Simulation summary

At the B2GP-PLYP-D3(BJ)//ωB97X-D3(BJ) level, the gas-phase dissociation SiF2(NHMe) → SiF(NHMe) + F (remark: not checked against measurements) shows a bond dissociation energy at 0 K of 4.50 eV.
At the r²SCAN-D4//ωB97X-D3(BJ) level, the reaction C$_2$HF$_5$(g) → CF$_3$CHF(g) + F(g) (parent molecule: pentafluoroethane) (remark: not checked against measurements) shows a bond dissociation energy at 0 K of 4.87 eV.
At the ωB97M-V//ωB97X-D3(BJ) level, the reaction MoO$_2$FCl(g) → MoOFCl(g) + O(g) (remark: not checked against measurements; unsure, as CCSD(T) disagrees) shows a bond dissociation energy at 0 K of 5.88 eV.
At the CCSD(T)//ωB97X-D3(BJ) level, the reaction SiF(SH)(g) → Si(SH)(g) + F(g) (remark: not checked against measurements) shows a bond dissociation energy at 0 K of 6.12 eV.
At the PBE0-D3(BJ)//ωB97X-D3(BJ) level, the gas-phase dissociation Ru(acac)3 → Ru(acac)2 + acac (acac: acetylacetonato) (remark: not checked against measurements) shows a bond dissociation energy at 0 K of 3.12 eV.
At the CCSD(T)//ωB97X-D3(BJ) level, the gas-phase dissociation MoO2Cl(OMe) → MoO2Cl + OCH3 (remark: not checked against measurements; some of this molecule's thresholds have a large triples correction) shows a bond dissociation energy at 0 K of 4.24 eV.
At the r²SCAN-D4//ωB97X-D3(BJ) level, the gas-phase dissociation ScOF → ScF + O (remark: not checked against measurements) shows a bond dissociation energy at 0 K of 6.94 eV.
At the ωB97M-V//ωB97X-D3(BJ) level, the gas-phase dissociation InEtCl2 → InCl2 + C2H5 (remark: not checked against measurements) shows a bond dissociation energy at 0 K of 2.51 eV.
According to B2GP-PLYP-D3(BJ)//ωB97X-D3(BJ), the gas-phase dissociation ZnH(OMe) → Zn(OMe) + H (remark: not checked against measurements) has a bond dissociation energy at 0 K of 3.35 eV.
According to B2GP-PLYP-D3(BJ)//ωB97X-D3(BJ), the gas-phase dissociation YMeCl2 → YCl2 + CH3 (remark: not checked against measurements) has a bond dissociation energy at 0 K of 2.78 eV.
At the r²SCAN-D4//ωB97X-D3(BJ) level, the reaction TeHF(g) → TeH(g) + F(g) (remark: not checked against measurements) shows a bond dissociation energy at 0 K of 3.36 eV.
According to r²SCAN-D4//ωB97X-D3(BJ), the gas-phase dissociation Ni(PMe3) → Ni + PMe3 (remark: not checked against measurements; the double hybrid and the other functionals disagree; a ground state's spin is unsure; an electronic state is unsure) has a bond dissociation energy at 0 K of 1.58 eV.
At the B2GP-PLYP-D3(BJ)//ωB97X-D3(BJ) level, the gas-phase dissociation WHF → WH + F (remark: not checked against measurements) shows a bond dissociation energy at 0 K of 5.69 eV.
At the B2GP-PLYP-D3(BJ)//ωB97X-D3(BJ) level, the reaction SiFCl$_2$Br(g) → SiCl$_2$Br(g) + F(g) (remark: not checked against measurements) shows a bond dissociation energy at 0 K of 6.46 eV.
At the ωB97M-V//ωB97X-D3(BJ) level, the reaction SiF(NH$_2$)$_2$(g) → Si(NH$_2$)$_2$(g) + F(g) (remark: not checked against measurements) shows a bond dissociation energy at 0 K of 4.39 eV.
At the PBE0-D3(BJ)//ωB97X-D3(BJ) level, the reaction MoH$_2$F$_4$(g) → MoHF$_4$(g) + H(g) (remark: not checked against measurements) shows a bond dissociation energy at 0 K of 1.48 eV.